DFT results

α-quartz SiO₂(101̄0) with 7.6 vicinal silanols per nm², intact adsorbed ZrCl4, surface concentration Γ = 0.76 nm⁻² by r2SCAN on r2SCAN+rVV10 geometries => change in the vacuum energy level from the adsorbate-free to the adsorbate-covered surface 0.53 eV
amorphous InGaZnO4 with 6.9 OH per nm², adsorbed product of the step O-Ta(NMe2)4* + H2O → O-Ta(NMe2)3(OH)* + HNMe2 (earlier: Ta(NMe2)5 binds at O-H and loses NMe2 as HNMe2), coverage 0.86 per nm² by r2SCAN on r2SCAN+rVV10 geometries (remark: one small patch, and a learned potential made the glass; the surface is metastable, as it has a lower form; the product may have lower forms) => change in the vacuum energy level from the adsorbate-free to the adsorbate-covered surface -0.44 eV
hydroxylated (001) surface of anatase TiO₂ with 4.7 terminal OH groups per nm², intact adsorbed Si(nPr)(OMe)3, surface concentration Γ = 0.78 nm⁻² by r2SCAN on r2SCAN+rVV10 geometries (remark: the real surface's full reconstruction is left out) => change in the vacuum energy level from the adsorbate-free to the adsorbate-covered surface -0.84 eV
hydroxylated hexagonal La2O3(0001), with 10.0 OH per nm², adsorbed product of the step O-H* + ZrCl4 → O-ZrCl3* + HCl, coverage 0.83 per nm² by r2SCAN on r2SCAN+rVV10 geometries (remark: one of several forms of this termination; the surface is metastable, as it has a lower form; the product may have lower forms) => change in the vacuum energy level from the adsorbate-free to the adsorbate-covered surface 1.76 eV
hydroxylated monoclinic HfO2(-111), with 2.3 terminal OH and 2.3 bridging OH per nm², adsorbed product of the step O-H* + AlMe3 → O-AlMe2* + CH4, coverage 0.76 per nm² by r2SCAN on r2SCAN+rVV10 geometries (remark: the product may have lower forms) => change in the vacuum energy level from the adsorbate-free to the adsorbate-covered surface 0.03 eV
bare (010) β-Ga₂O₃, reacted AsH3 (split into AsH2 (on Ga) and H (on O)), surface concentration Γ = 0.73 nm⁻² by r2SCAN on r2SCAN+rVV10 geometries (remark: the surface is metastable, as it has a lower form; other products may be lower) => change in the vacuum energy level from the adsorbate-free to the adsorbate-covered surface -0.57 eV
clean Ge(100)-p(2×2) surface with asymmetric dimers, intact adsorbed TiCl4, surface concentration Γ = 0.78 nm⁻² by r2SCAN on r2SCAN+rVV10 geometries => change in the vacuum energy level from the adsorbate-free to the adsorbate-covered surface 0.49 eV
F–Si(111) (one Si–F bond per top-layer atom), reacted BCl3 (split into BCl2F (with F from the slab, with no bond to the surface) and Cl (on Si)), surface concentration Γ = 0.87 nm⁻² by r2SCAN on r2SCAN+rVV10 geometries (remark: an idealized termination; other products may be lower) => change in the vacuum energy level from the adsorbate-free to the adsorbate-covered surface -0.09 eV
bare (0001) β-Si₃N₄, intact adsorbed Ta(NtBu)(NEt2)3, surface concentration Γ = 0.67 nm⁻² by r2SCAN on r2SCAN+rVV10 geometries (remark: the surface is metastable, as it has a lower form) => change in the vacuum energy level from the adsorbate-free to the adsorbate-covered surface -1.79 eV
OH-terminated amorphous Al₂O₃ (7.2 OH nm⁻²), intact adsorbed RuCp2, surface concentration Γ = 0.90 nm⁻² by r2SCAN on r2SCAN+rVV10 geometries (remark: one small patch, and a learned potential made the glass; the surface is metastable, as it has a lower form) => change in the vacuum energy level from the adsorbate-free to the adsorbate-covered surface -0.16 eV
bare AlN(10-10), intact adsorbed BF3, coverage 1.08 per nm² by r2SCAN on r2SCAN+rVV10 geometries (remark: at best metastable, as a reacted form is lower; a bond of the surface opens) => change in the vacuum energy level from the adsorbate-free to the adsorbate-covered surface 0.74 eV
clean 4H-SiC(112̄0) surface, reacted SiH2Cl2 (split into ClH2Si (on C and Si) and Cl (on Si)), surface concentration Γ = 0.93 nm⁻² by r2SCAN on r2SCAN+rVV10 geometries (remark: other products may be lower) => change in the vacuum energy level from the adsorbate-free to the adsorbate-covered surface -0.42 eV